non-crystalline In–Ga–Zn oxide with [In]:[Ga]:[Zn] = 10:1:1, O atom (neighbours In at 2.16 Å (which has 4 O), In at 2.31 Å (6 O), In at 2.33 Å (5 O), In at 2.59 Å (5 O), In at 2.62 Å (5 O); 2.99 Å from the defect) at an O vacancy (charge +1; the missing O was bonded to 3 In; nearest metals In at 2.2 Å, In at 2.3 Å, In at 2.8 Å, Zn at 3.6 Å and In at 3.7 Å) by HSE06 on r2SCAN geometries (remark: a learned potential made the glass; it may ionize in a larger cell; this form is never the stable one in HSE06) => spin-up minus spin-down s-electron count in the atomic PAW sphere 0.010 electrons, p-projected spin density integrated over the atomic PAW sphere 0.081 electrons
cubic gallium phosphide, silicon dopant on a phosphorus site, most stable geometry for each charge state by r2SCAN (remark: not checked against measurements) => minimum principal component of the elastic dipole tensor for q = 0 (positive = expansive) -2.0 eV, P<sub>2</sub> (q = 0), elastic dipole tensor eigenvalue with P<sub>1</sub> ≤ P<sub>2</sub> ≤ P<sub>3</sub> (positive for expansion) 4.3 eV, largest principal value of the elastic dipole tensor in charge state 0 (positive for lattice expansion) 4.3 eV
AlH(N(CH<sub>3</sub>)<sub>2</sub>)2 on Al-terminated Ni<sub>2</sub>Al<sub>3</sub>(10-11) by RPBE//rev-vdW-DF2 (remark: the same calculation in rev-vdW-DF2 missed its lab check) => adsorption energy (negative values indicate binding) -1.83 eV, energy of formation from Al(s), CH<sub>4</sub>(g), NH<sub>3</sub>(g) and H<sub>2</sub>(g) 2.73 eV
Si dangling-bond center (•Si≡N3) with its Si replaced by As near the interface between SiO<sub>2</sub> and the underlying Si<sub>3</sub>N<sub>4</sub>, 6.8 Å deep in a-Si<sub>3</sub>N<sub>4</sub>, measured from interface 1 by HSE06 (remark: one site in one model; this method missed its lab check) => Fermi level above the amorphous Si<sub>3</sub>N<sub>4</sub> VBM at which charge states 0 and -2 have equal formation energy 3.14 eV